DFT results

According to transition-state theory on r2SCAN+rVV10, one H2 molecule in compacted SiO2 glass (at the migration bottleneck of one glass model, inside a ring with 6 Si and 6 O members, centred 1.85 Å from the nearest atom before gas insertion, tightest contact 2.06 Å from guest H to host O) (remark: not checked against measurements; the glass is a bond-switching model; uncertain by an order of magnitude or more; a real film may be far more permeable) has a base-10 logarithm of the gas permeability of that cell in mol/(m·s·Pa) at 25 °C in the dilute limit of -33.5, a base-10 logarithm of the gas permeability of that cell in mol/(m·s·Pa) at 200 °C in the dilute limit of -26.2, a base-10 logarithm of the gas permeability of that cell in mol/(m·s·Pa) at 400 °C in the dilute limit of -22.4 and a base-10 logarithm of the gas permeability of that cell in mol/(m·s·Pa) at 900 °C in the dilute limit of -18.6.